At the PET-OMat-S (machine-learned potential) level, Au3GeSr2 [R-3m, No. 166] shows an atomic volume of 23.5 A^3/atom.
According to BEEF-vdW, ThCr2Si2-type LaCo2Si2 [I4/mmm] has a computed bandgap energy of 0.00 eV.
According to PET-OMat-S (machine-learned potential), Al2NbNi [P4/mmm, No. 123] has an atomic volume of 14.6 A^3/atom.
According to r2SCAN, Be2CdS5Zn2 [R3m, No. 160] (under an applied pressure of 8 GPa) has a length of lattice vector a of 3.595 Å, a c of 45.49 Å, a volumetric mass density of 4.125 g/cm^3, a mean nearest-neighbour distance of 2.159 Å, a minimum distance from Be to its nearest neighbors of 2.026 Å and a longest Be bond length in the first coordination shell of 2.160 Å.
At the HSE06 level, LaPt2Zn3 [P6/mmm, No. 191] shows a lowest zone-center optical phonon frequency (negative if imaginary) of 90.05 cm^-1.
At the TPSSh level, Ba2CN2Cl2 [C2/m] (on the lattice of Sr2CN2Cl2) shows a computed bandgap energy of 5.16 eV.
According to PBEsol, Pt3SiSn2Ti3 [P3m1, No. 156] has a computed Eg^dir of 1.192 eV.
According to EAM (force field), W3Ta8Mo [Immm] (at 8 GPa) has an atomic volume of 16.6 A^3/atom.
According to HSE06, stannite-type Ag2GeS4Zn has a computed bandgap energy of 1.73 eV. Measurements on Ag2GeS4Zn (I-42m) find a band gap of 2.5 eV (tetragonal).
According to SevenNet-l3i5 (machine-learned potential), Co3CuW2 [R-3m, No. 166] has an atomic volume of 12.4 A^3/atom.
According to r2SCAN, AuO [P42/mmc, No. 131] has an atomic volume of 15.1 A^3/atom.
At the PBEsol+SOC level, Au2Mn [I4/mmm, No. 139] shows a net spin moment of 1.34 μ_B/atom. Experimentally, it has a saturation moment per atom of 1.13 μB (tetragonal, in a saturating field, field-induced ferromagnetic state, fields up to 300 kOe, pulsed-field magnetization).